Simulation summary

According to r2SCAN meta-GGA, ordered Hg$_{0.6}$Zn$_{0.4}$Te (space group Imm2) has an a-axis length of 4.503 angstrom, a lattice constant b of 22.53 angstrom, a c-axis length of 6.409 angstrom, a crystal density of 7.000 g cm⁻³ and a mean distance to the closest neighbouring atom of 2.710 angstrom.
According to MS-PBEl, VMo (space group Pm-3m) has an atomic volume of 14.3 Å³ per atom.
At the HSE06 hybrid DFT level, HfCr$_2$SiC$_4$ (space group P3m1) shows a N(E) within ~0.2 eV of E$_F$ of 0.152 states/eV per atom, a G$_H$ of 52.06 GPa, a VRH Young's modulus of 143.9 GPa, a c$_{11}$ of 324.6 GPa, a c$_{12}$ of 175.0 GPa and a c$_{13}$ of 125.1 GPa.
According to r²SCAN+D3(BJ)+SOC, In$_4$P$_3$Bi (space group Amm2) has an atomic volume of 28.2 Å³ per atom.
According to r2SCAN meta-GGA, NbRh$_2$Zn (space group I4/mmm) has a crystal density of 10.38 g cm⁻³, a mean distance to the closest neighbouring atom of 2.687 angstrom, an a-axis length of 4.080 angstrom, a c-axis length of 6.997 angstrom and an average of the 12 shortest interatomic distances from the Nb site of 2.753 angstrom.
According to r²SCAN+SOC, Sc$_3$SiTe$_2$ (space group C2/m) has an atomic volume of 23.9 Å³ per atom.
At the DFT-LDA level, Rb2InBiI6 (space group R3) (at p = 1 GPa) (remark: without LO-TO splitting) shows an ω$_{max}$(Γ) of 122 1/cm.
According to r2SCAN meta-GGA, Ga5P4Sb (space group Cm) (on the lattice of Ga5As4Sb) has a wavenumber of the lowest-lying optical phonon at the Brillouin zone centre (negative if imaginary) of 67.72 1/cm.
According to DFT (PBEsol), MgHg2WN4 (space group I-42m) (remark: doubtful: the gap is so narrow that the bands may be inverted) has a hole effective mass (harmonic mean over directions) of 3.738 mₑ.
According to DFT-LDA, PdAgO2 (space group Pmna) has a N(E) within ~0.2 eV of E$_F$ of 0.543 states/eV per atom.
According to r²SCAN0, ordered BeCd$_{0.5}$Hg$_{0.5}$Te$_2$ (space group I-4) has an atomic volume of 27.8 Å³ per atom.
At the r2SCAN meta-GGA level, ordered AgIn$_{0.5}$Ga$_{0.5}$Se$_{0.5}$Te$_{1.5}$ (space group P1) (at a pressure of 4 GPa) (remark: doubtful: this method may have relaxed the cell to another structure than the given one; without LO-TO splitting) shows an ω$_{max}$(Γ) of 238 1/cm.
At the LDA (VWN) level, SrZn2In (space group F-43m) (on the lattice of SrMg2In) (remark: doubtful) shows a Fermi velocity averaged over the Fermi surface of 7.291 10⁵ m/s.
According to optB88-vdW, Ti$_3$Pt$_2$Si (space group P4/mmm) has a computed energy band gap of 0.00 eV.
At the PBEsol+D3(BJ) level, In$_6$PAs$_5$ (space group P3m1) shows a computed energy band gap of 0.00 eV.
At the r2SCAN meta-GGA level, Cs2SrI3Cl (space group Immm) (on the lattice of Cs2CaI3Cl) (remark: without LO-TO splitting) shows an ω$_{max}$(Γ) of 319 1/cm.